Calculated properties

Formula; Symmetry; Case; Functional; Remark; Result
Zr₄GaPN₂; P6̄m2, hexagonal; neutral Ga-on-N antisite defect, simulation box of 32 atoms; r2SCAN+SOC; -; DOS within ~0.4 eV of EF 0.281 states/eV per atom
Mg₂Zn₃CdSe₄Te₂; Cm, monoclinic; -; DFT-LDA; -; "directionally averaged hole effective mass (harmonic mean) 0.302 mₑ; ΔH_mix relative to MgZn₂Se₂Te (Cmc21) and MgCd₂Se₂Te (Cmc21) 7.612 meV/atom"
Ba₂AgIn₃Sn₄; P4̄m2, tetragonal; neutral Ag-on-In antisite defect (5-fold site), simulation box of 30 atoms; HSE12s; -; DOS within ~0.4 eV of EF 0.299 states/eV per atom
ZrTi₂V₂N₅; I4/mmm, tetragonal; (110) slab, d_slab = 8.5 Å; HSE; -; electron work function 2.77 eV
Cd₅HgO₆; C2/m, monoclinic; Au replacing Cd (site 2 of 3), 1 out of 15; HSE; doubtful: it includes the strain energy of another functional's geometry; energy of substitution 3.37 eV
RuIr₃; P4/mmm, tetragonal; -; r2SCAN+SOC; -; calculated band gap 0.00 eV
Ta₃Al₂C; P4₁32, cubic; -; r2SCAN+SOC; -; ΔEf -0.55 eV/atom
delafossite CuInO2; R-3m; Mn substituting for In, 1 in 7; revPBE0; doubtful: the run may have ended in a false, metastable or unconverged electronic or spin state; "calculated largest energy gap near the Fermi level 1.316 eV; calculated energy of the lowest unoccupied state relative to the highest occupied state 0.000 eV"
Fe₇Co; P6̄m2, hexagonal; (112̄0) slab, d_slab = 4.9 Å; r²SCAN; doubtful; DOS within ~0.2 eV of EF 2.081 states/eV per atom
Mn4GaGe; Cmcm; -; SevenNet-l3i5 (machine-learned potential); -; ΔEf -0.06 eV/atom
Y₂ScCu₃; P4/mmm, tetragonal; (101) slab, d_slab = 15.9 Å; r²SCAN; -; specific surface energy 1.55 J/m2
Nb₂WSi₂; P4/mbm, tetragonal; -; rev-vdW-DF2; -; DOS within ~0.4 eV of EF 0.581 states/eV per atom
MgNiSn2; Cmmm; -; r²SCAN; -; ΔEf -0.12 eV/atom
Y₃BiMo₄N₁₂; C2, monoclinic; -; HSE; -; median energy of optical excitations 5.503 eV
delafossite PdCoO2; R-3m; Ti substituting for Co, 1 in 7; r²SCAN; -; "lattice constant a 2.844 Å; c-axis length 17.97 Å; average distance from the dopant site to its 6 nearest neighbors 1.960 Å; atomic volume change ΔΩ/Ω0 2.198 %"
Nb₅S₄; I4/m, tetragonal; Te replacing S, 1 out of 12; GGA-PBEsol; -; energy of substitution 1.64 eV